First-principles data

SnGa3Ir4La2 (space group P-4m2) / r2SCAN / DOS at the Fermi level (SOC included) 0.50 per eV per atom
Ga3Cu2Y2 (space group C2/m) / r2SCAN / L* (CIELAB colour) 77 / redness (a*) 2 / colour coordinate b* 4 / C* (CIELAB color) 4
MgPd6Au8 (space group R-3) / r2SCAN / DOS at the Fermi level (SOC included) 0.29 per eV per atom
GaFeCo2 (space group Fm-3m) / r2SCAN / B0 203 GPa
InCuPtHf (space group F-43m) / r2SCAN / volume per atom 17.0 Å³/atom
Tl2Au2UTe4 (space group C2/m) / r2SCAN+rVV10 / abs(m_spin) on U (SOC) 2.07 μB
TcEu3O6 (space group R-3) / r2SCAN / distance between the nearest technetium and oxygen atoms 2.02 Å / distance between the nearest europium and oxygen atoms 2.33 Å
NiIrVS4 (space group Imma) / HSE06 / calculated minimum vertical gap between the valence and conduction bands 0.91 eV